| compound | space group | case | theory | remark | result |
|---|---|---|---|---|---|
| monoclinic ordered In0.375Ga0.125Al0.5N | Cm, monoclinic | neutral missing nitrogen atom (site 8 of 8), simulation box of 32 atoms | hybrid DFT (HSE06) | - | calculated largest Eg near the Fermi energy 2.344 eV; total magnetization of the cell 1 μB; largest local spin magnetic moment μ_spin 0.033 μB |
| monoclinic Sn2Pd5 | C2/c, monoclinic | - | rev-vdW-DF2 | - | mean density of states in a window of roughly ±0.4 eV centred on EF 0.388 states/eV per atom |
| rhombohedral AgMgCl3(10-11) slab | R-3, rhombohedral | 10.7 Å thick | PET-MAD-S 1.6 (machine-learned potential) | - | E_surf 0.30 J/m2 |
| hexagonal GaFe3Ta2 | P6_3/mmc, hexagonal | - | DFT (r2SCAN) | - | lattice parameter a 4.838 Å; c lattice constant 8.033 Å; theoretical density 12.22 g cm⁻³; average distance from each atom to its closest neighbor 2.528 Å; minimum atomic pair distance r_min 2.337 Å |
| monoclinic GeCu2O4 | C2/c, monoclinic | vanadium atom occupying a germanium lattice site, sublattice concentration 1/4 | DFT-PBEsol | doubtful: it relaxed to a cell whose proportions differ from the given one's by over 8% | total magnetization of the cell 0.001 μB; largest local spin magnetic moment μ_spin 0.497 μB |
| hexagonal GaMg3 | P-6m2, hexagonal | neutral hydrogen interstitial, simulation box of 48 atoms | MS0 | doubtful | mean density of states in a window of roughly ±0.4 eV centred on EF 0.398 states/eV per atom |
| orthorhombic NbK3O2Se2 | Fmm2, orthorhombic | - | SCAN | - | direction-averaged hole mass mh (harmonic mean) 1.864 m_0 |
| tetragonal PtTa4(100) slab | I4/m, tetragonal | 7.1 Å thick | DFT (r2SCAN) | - | E_surf 2.60 J/m2 |
| WZnAl2 | I-4m2 | (100) surface, 7.4 Å film | DFT (LDA) | doubtful: it includes the strain energy of another functional's geometry | E_surf 2.48 J/m2 |
| Ca3Pt7Al2 | C2/m | neutral Al-on-Ca antisite (20-fold site), 36-atom cell, from the pure elements | hybrid DFT (HSE06) | doubtful: it includes the strain energy of another functional's geometry | formation energy 2.13 eV |
| orthorhombic RhYMg | Pnma, orthorhombic | - | DFT-PBEsol | - | Debye characteristic temperature from elastic data 288.1 K |
| cubic Mo5Ta3 | Im-3m, cubic | neutral missing molybdenum atom (next to 8 Mo), 32-atom cell, Mo-rich growth conditions | SevenNet-0 (machine-learned potential) | - | formation energy 3.10 eV |
| VZr2Te6 | - | neutral missing tellurium atom (next to 1 V and 2 Zr) in a sheet, simulation box of 27 atoms | TM | - | mean density of states in a window of roughly ±0.4 eV centred on EF 0.518 states/eV per atom; spin polarisation near the Fermi level 36.64 %; largest local spin magnetic moment μ_spin 1.566 μB |
| orthorhombic MnRb2Se2 | Ibam, orthorhombic | sodium atom occupying a rubidium lattice site, sublattice concentration 1/12 | DFT-PBEsol | not the ground state | substitutional energy 0.52 eV |
| trigonal Sn2Hf3S5Se5 | P3m1, trigonal | gallium atom occupying a tin lattice site (site 2 of 2), sublattice concentration 1/6 | r2SCAN+rVV10 | - | lattice parameter a 3.687 Å; c lattice constant 30.44 Å; ⟨d⟩ from the doped site to its 6 NNs 2.562 Å; relative change in volume per atom -1.076 % |
| monoclinic Sc4SbTe2S2 | C2/m, monoclinic | - | hybrid DFT (HSE06) | - | mean density of states in a window of roughly ±0.4 eV centred on EF 0.259 states/eV per atom; mixing enthalpy with respect to C2/m Sc4SbTe4 and C2/m Sc4SbS4 10.61 meV per atom |
| CdHgSSe | P3m1 | (11-20) surface, 6.3 Å film | DFT (r2SCAN) | - | E_surf 0.28 J/m2 |
| AlGdO3 perovskite | - | arsenic atom occupying an aluminum lattice site, sublattice concentration 1/8 | DFT-PBEsol | - | lattice parameter a 5.404 Å; unit-cell edge length b 7.499 Å; c lattice constant 5.264 Å; ⟨d⟩ from the doped site to its 6 NNs 2.076 Å; relative change in volume per atom 3.479 % |
| orthorhombic VTi3 | Cmcm, orthorhombic | - | hybrid DFT (HSE06) | - | calculated band gap 0.00 eV |
| ZrTi3Si4O16 | C2 | - | DFT-PBEsol | doubtful: it relaxed to a cell whose proportions differ from the given one's by over 8% | enthalpy of formation -2.94 eV/atom |
| monoclinic SnGe8C | Cm, monoclinic | neutral native germanium interstitial, simulation box of 30 atoms | BEEF-vdW | - | mean density of states in a window of roughly ±0.4 eV centred on EF 0.189 states/eV per atom |
| cubic CoBaNaH6 | F-43m, cubic | calcium atom occupying a barium lattice site, sublattice concentration 1/4 | DFT (r2SCAN) | - | calculated largest Eg near the Fermi energy 2.470 eV; calculated energy separation between the highest filled and lowest empty states 2.470 eV |
| As2S2Se | - | sheet | HISS | - | ionization potential 6.60 eV |
| orthorhombic TiSc3N4 | Cmmm, orthorhombic | - | LDA+U | - | mean density of states in a window of roughly ±0.4 eV centred on EF 0.183 states/eV per atom |
| monoclinic In2Ag2Au7(110) slab | C2/m, monoclinic | 12.4 Å thick | HISS | doubtful: the cells may differ in a second way, such as a distortion that only some of them made, so their differences needn't come from the stated change | workfunction 4.45 eV |
| orthorhombic MgCa2O3(001) slab | Immm, orthorhombic | 9.8 Å thick | r2SCAN+D3(BJ) | - | CBM depth below vacuum 0.98 eV |
| orthorhombic CdPb3SeTe3(010) slab | Amm2, orthorhombic | 8.8 Å thick | hybrid DFT (HSE06) | - | calculated smallest direct gap 1.631 eV |
| Y2VIrRh2 | C2/m | - | DFT-PBEsol | - | volume per atom 17.3 Å^3/atom |
| Sr2Pd | I4/mcm | (100) surface, 11.1 Å film | SCAN+rVV10 | - | workfunction 2.48 eV |
| tetragonal PbCaBa(101) slab | P4/nmm, tetragonal | 8.9 Å thick | HISS | - | ionization potential 3.79 eV |
| tetragonal VMo2O6 | P4_2/mnm, tetragonal | - | HISS | - | magnetization M 0.33 μB/atom |
| hexagonal ZnPtHf | P-62m, hexagonal | - | SevenNet-0 (machine-learned potential) | - | elastic constant C44 25.37 GPa; polycrystalline Poisson's ratio ν (Hill average) 0.448 |